- Hf₃Ni₂Si₃ in Cmcm, V_Hf⁰ defect (16-fold site), 48-atom supercell: LDA electronic density of states near the Fermi level (within about 0.4 eV) 0.529 states/eV per atom
- ordered In₀.₅Ga₀.₅Bi(0 0 1) in P4̄m2, 19.1 Å thick layer: vdW-DF-cx (remark: doubtful) electronic density of states near the Fermi level (within about 0.2 eV) 0.281 states/eV per atom
- Li₂AgP(0001) in P6₃/mmc, 15.3 Å thick layer: LDA (VWN) electronic density of states near the Fermi level (within about 0.2 eV) 0.074 states/eV per atom
- MnZrO₃ in R3c, Ga_Mn defect, 1-in-8 replacement: PBE lattice parameter a 5.392 Å, cell parameter along the c axis 14.56 Å, average bond length at the dopant site (6 nearest neighbors) 2.075 Å, change in cell volume per atom -0.440 %